DFT results

HSE06 ΔSCF on r²SCAN geometries gives an In atom (with a share of the trapped electrons; neighbours O at 2.08, 2.12 and 2.30 Å; nearest metal Zn at 2.50 Å; 2.98 Å from the defect) at an O vacancy holding one H (charge -1; as H on metal; the missing O was bonded to 1 In and 3 Zn; nearest metals Zn at 1.7 Å, Zn at 1.9 Å, Zn at 2.6 Å, In at 3.1 Å and Ga at 3.3 Å) in amorphous InGaZnO4 (remark: not checked against measurements; a learned potential made the glass; metals trap two of the electrons, and in HSE06 such forms are almost never as stable as charge +1; without the cell's charged background, about 0.2 eV higher per unit of positive charge) an In 3d binding energy relative to the average for indium in the defect-free film of -0.15 eV.